DFT results

Compound & Space group & Case & Method & Remark & Result \\
\hline
the reaction NbBr5(g) + 13/8 Si2H6(g) → NbSi2(s) + 5/4 SiBr4(g) + 39/8 H2(g) & - & - & optB88-vdW//rev-vdW-DF2 & this method missed its lab check, putting depositions too far uphill & ΔE$_{elec}$ of reaction -1.69 eV; Gibbs free energy of reaction at 200 °C and 1 bar partial pressure of each gas -3.40 eV; Gibbs free energy of reaction at 300 °C and 1 bar partial pressure of each gas -3.71 eV; Gibbs free energy of reaction at 400 °C and 1 bar partial pressure of each gas -4.03 eV \\
aqueous conversion of [TiCl(H2O)5]³⁺ (octahedral, singlet) to [TiCl(H2O)6]³⁺ (pentagonal bipyramidal, singlet) & - & stoichiometry completed with H₂O(l) & PBE0-D3(BJ)/SMD//B3LYP-D4 with no outer waters & not checked against measurements & standard Gibbs energy change (ΔG°, 25 °C) 5.9 kJ mol⁻¹ \\
amorphous InGaZnO4 & - & O atom (bonded to 2 In and 1 Ga at 1.93 to 2.19 Å), defect-free, quenched sample 4 & r²SCAN with semicore states & such values missed their lab check; a learned potential made the glass & NQCC C_Q for ¹⁷O 4.18 MHz \\
SiCl$_{4}$ on Mo(110) & - & - & optB88-vdW//rev-vdW-DF2 & the same calculation in rev-vdW-DF2 missed its lab check on binding energies & ΔG$_{ads}$ (harmonic approximation, 200 °C, 10 Pa) 0.48 eV; ΔG$_{ads}$ (harmonic approximation, 300 °C, 10 Pa) 0.71 eV; ΔG$_{ads}$ (harmonic approximation, 400 °C, 10 Pa) 0.94 eV \\
InN & P63mc & threading screw (c-type) dislocation, Burgers vector [0001], line along [0001], lowest core structure found, dipole array with cores 20 Å apart & HSE06 on r²SCAN geometries & this method missed its lab check; the cell has little or no gap, so it may not be converged & HOMO position above bulk E$_{v}$, bulk bandgap 0.68 eV 1.17 eV; energy of the lowest empty state with respect to the top of the bulk valence band, at a bulk energy gap of 0.68 eV 1.40 eV \\
reaction Ir(EtCp)(chd)* → Ir(EtCp)* + chd* on Ir(211) & - & chd: 1,3-cyclohexadiene & rev-vdW-DF2 & this method missed its lab check; no saddle was found on the path & forward barrier on the proposed reaction coordinate, measured from the adsorbed reactant 0.78 eV; barrier along the proposed path, relative to the gas-phase reactant -4.19 eV \\
amorphous multicomponent oxide with In, Ga and Zn cations in a mole ratio of 2:1:2 & - & Ga atom (bonded to 5 O; 3.41 Å from the defect) at interstitial H (charge -1; as H on metal; nearest metals Zn at 1.8 Å, In at 1.9 Å, Zn at 2.4 Å, In at 3.3 Å and Zn at 3.4 Å) & r²SCAN & such values missed their lab check; a learned potential made the glass; usually not the lowest form at this charge & C_Q(⁷¹Ga) 15.2 MHz; quadrupole asymmetry parameter η 0.71 \\
surface reaction C$_{2}$H$_{5}$_ads → C$_{2}$H$_{4}$_ads + H_ads on single-crystal Ru(0001) & - & - & r²SCAN+rVV10//rev-vdW-DF2 & the same calculation in rev-vdW-DF2 missed its lab check & reaction barrier measured from the adsorbed reactant 0.18 eV \\
isolated neutral Kr–W diatomic system & - & lowest-energy electronic solution found, head-on encounter, energy as E$_{CM}$ & scalar-relativistic CCSD(T) & not checked against measurements; lacks spin-orbit coupling, which matters here & internuclear separation at closest approach for E = 1 eV 2.395 Å; internuclear separation at closest approach for E = 3 eV 2.066 Å; internuclear separation at closest approach for E = 10 eV 1.764 Å; internuclear separation at closest approach for E = 30 eV 1.491 Å; internuclear separation at closest approach for E = 100 eV 1.188 Å \\
θ-CuAl$_{2}$ with Mn substituted on Al sites at the (101)[010] symmetric tilt grain boundary & - & lowest-energy site, one solute atom per 0.92 nm² & r²SCAN & a lower structure of the clean boundary exists & shortest Mn-Cu distance from the solute 2.67 Å; shortest Mn-Al distance from the solute 2.84 Å; Hirshfeld-projected local moment on the Mn impurity atom 3.90 μB; Voronoi polyhedral volume of the Mn solute atom 16.4 Å^3 \\
molybdenum disilicide & I4/mmm, tetragonal & freestanding (101) thin film (t = 0.59 nm), 6 atomic planes, both surfaces ending in Si 0.99 Å above the adjacent Mo plane as cut, ordered O overlayer adsorbed on the upper surface at 7.4 atoms nm⁻², current in the [010] direction at 300 K, from atomic-sphere projections & r²SCAN & - & ballistic conductance fraction on the O adatoms 8.0 %; G$_{layer}$/G$_{total}$ (ballistic, layer 1 from the top, Si) 5.2 %; G$_{layer}$/G$_{total}$ (ballistic, layer 2 from the top, Mo) 41.4 %; G$_{layer}$/G$_{total}$ (ballistic, layer 3 from the top, Si) 2.2 %; G$_{layer}$/G$_{total}$ (ballistic, layer 4 from the top, Si) 2.8 %; G$_{layer}$/G$_{total}$ (ballistic, layer 5 from the top, Mo) 36.2 % \\
a-HfO$_{2}$ slab with 6.7 surface OH per nm² & - & reaction C4H10O3P* + H* → BuPO3H2 at a full inhibitor layer of butylphosphonic acid (bound by BuPO3H2 + OH* → PC4H10O3* + H2O; 3.3 per nm²), 1.19 nm² of surface per supercell & transition-state theory on optB88-vdW//r²SCAN+rVV10 & r2SCAN+rVV10 missed its lab check on layers' densities and losses; an unconfirmed saddle; one patch of a glass that a learned potential made; other bonds change too; the loss may only thin the layer; with estimated vibrations & log10(net TOF / s⁻¹) at 150 °C, without competing reactions -24.6; log10(net TOF / s⁻¹) at 250 °C, without competing reactions -15.8; log10(net TOF / s⁻¹) at 350 °C, without competing reactions -9.9; log10(net TOF / s⁻¹) at 450 °C, without competing reactions -5.7 \\
Si$_{0.5}$Ge$_{0.5}$(100) with 0.8 O atoms per nm² adsorbed onto its 2×1 phase of doubly H-occupied dimers (one H on each atom) & - & periodic surface cell, 1.23 nm² in area & r²SCAN+rVV10 & a rebuilt layer, which a real surface needn't reach; from a provisional projection; one random arrangement of the alloy & average ICOHP of the O-Si bonds for added O coordinated to 2 Si -8.07 eV; mean ICOBI per O–Si bond, added O with 2 Si neighbours 0.77 \\
amorphous multicomponent oxide with In, Ga and Zn cations in a mole ratio of 2:1:1 & - & Zn atom (bonded to 4 O at 1.86 to 2.09 Å), melt-quench model no. 6, without defects & r²SCAN & such values missed their lab check; a learned potential made the glass & ⁶⁷Zn quadrupole coupling constant (C_Q) -36.8 MHz; quadrupole asymmetry parameter η 0.13 \\
ZrCl$_{4}$(ads) on bare α-phase MoO$_{3}$(010) & - & undissociated, 0.77 molecules/nm² & ωB97M-V//r²SCAN+rVV10 & not checked against measurements & E$_{ads}$ (negative for stable adsorption) -0.62 eV \\
pyridine adsorbed on β-Si3N4(0001) with 6.0 NH2 and 6.0 NH per nm² & - & undissociated, 0.67 molecules/nm² & RPA+rSE@PBEsol//r²SCAN+rVV10 & not checked against measurements & E$_{ads}$ (negative for stable adsorption) -0.38 eV \\